crystal  case  theory  D(E) averaged from about 0.2 eV below to about 0.2 eV above E_F [states/eV per atom]
rutile ruthenium(IV) oxide  (100)-oriented surface, 8.9 Å film  r2SCAN  0.499